Simulation summary

(11-20) ordered LaNiGe0.5Si0.5 surface (P-6m2, no. 187), 6.1 Å thick layer by MACE-MPA-0 (machine-learned potential) => γ_surf 1.17 J/m^2
AgCu2BiF8 (I422, no. 97), neutral interstitial Ag, periodic cell with 24 atoms by r²SCAN => displacement d_max of the most displaced host atom 0.368 Å
(010) Ca3Pd2Sn3 surface (C2/m, no. 12), 4.6 Å thick layer by HSE => computed E_g 0.00 eV
CuBSSe (Cc) by GGA-PBEsol => K_0 114 GPa
Bi2SbGaTe6 (Pm, no. 6), atomically thin sheet, N = 2 layers by GGA-PBEsol => conduction band minimum below the vacuum level 4.93 eV
AlPSe3 (R3, no. 146), atomically thin sheet, N = 4 layers by HSE06+D3(BJ) (remark: doubtful: the gap is so narrow that the bands may be crossed or inverted) => computed lowest direct bandgap 0.558 eV
Zr6RhAs2 (P31m, no. 157), neutral Zr vacancy (13-fold site), supercell size: 27 atoms, reference: pure elements by AM05 (remark: doubtful: it includes the strain energy of another functional's geometry) => energy of formation 3.27 eV
ZrAu (P4/mmm), (110) surface, 10.7 Å film by HSE => computed E_g 0.00 eV
Pd11PtAl4 (Amm2, no. 38) by WC => computed E_g 0.00 eV
H2MnP2O7 (C2/c, no. 15) by HSE => computed largest gap near E_F 5.634 eV, computed energy gap between occupied and unoccupied states 5.634 eV, largest on-site spin moment 4.409 Bohr magnetons
HgBi2 (P-3m1), (11-20) surface, 9.0 Å film by r²SCAN => average nearest-neighbor distance 2.914 Å, extent of the slab's atomic coordinates along the surface normal 7.180 Å, shortest nearest-neighbor distance 2.859 Å
(100) Zr2Co2Al surface (P4/mbm, no. 127), 6.9 Å thick layer by r²SCAN+rVV10 => γ_surf 2.39 J/m^2